Ni-Ga compound Ni13Ga9 (space group C2/m, #12), r2SCAN-relaxed structure, b < c < a
functional: r2SCAN meta-GGA
mean Fermi velocity: 3.35 ×10⁵ m/s

otherwise H-covered Si(001)-2×1, reaction SiH3Cl(g) → SiH3* + Cl* (dissociative adsorption; SiH3 goes to the Ge atom and Cl to the Si atom) at neighbouring atoms of two dimers in one row (bare Si and bare Ge), 2.36 nm² cell
functional: r²SCAN+rVV10
remark: this method missed its lab check on barriers
activation barrier (from the adsorbed state): 0.28 eV
transition-state energy (relative to the separated reactants): -0.18 eV
reverse barrier: 2.19 eV
overall barrier (largest rise from any state to a later one): 0.28 eV